DFT results

An ordered monolayer of the thiol C6H5F9S (R-SH → RS* + ½ H2, R = 1H,1H,2H,2H-perfluorohexyl) on bare Al(111) surface (areal density 2.9 nm⁻², 1-molecule supercell) was studied in BEEF-vdW on rev-vdW-DF2 geometries (remark: this kind of calculation missed its lab check; such changes were mostly too negative; a thicker slab binds a little more weakly), where its ΔΦ equals 0.27 eV.
Within r2SCAN+rVV10 on rev-vdW-DF2 geometries, an ordered monolayer of the carboxylic acid C7H5F9O2 (R-COOH → RCOO* + H*, R = 1H,1H,2H,2H-perfluorohexyl, H* on a surface anion) on unmodified WO3(001) in the monoclinic phase (areal density 3.69 nm⁻², 2-molecule supercell) (remark: this kind of calculation missed its lab check; such changes were mostly too negative; protons moved, so the layer isn't quite the equation's product) is found to have a coating-induced work function change Δφ from the vacuum level shift under flat-band conditions of -0.67 eV.
An ordered monolayer of the phosphonic acid C10H6F17O3P (R-PO(OH)2 → RPO3H* + H*, R = 1H,1H,2H,2H-perfluorodecyl, H* on a surface anion) on clean rutile SnO2(110) slab (areal density 3.11 nm⁻², 2-molecule supercell) was studied in r2SCAN+rVV10 on rev-vdW-DF2 geometries (remark: this kind of calculation missed its lab check; sensitive to the slab's thickness; such changes were mostly too negative; a proton has passed between the heads, so the equation gives their average form), where its coating-induced work function change Δφ from the vacuum level shift under flat-band conditions equals -0.20 eV.
Within r2SCAN+rVV10 on rev-vdW-DF2 geometries, an ordered monolayer of the phosphonic acid C12H27O3P (R-PO(OH)2 → RPO3* + H2, R = dodecyl) on bare Ag(111) surface (areal density 3.47 nm⁻², 1-molecule supercell) (remark: this kind of calculation missed its lab check; such changes were mostly too negative) is found to have a ΔΦ of 0.26 eV.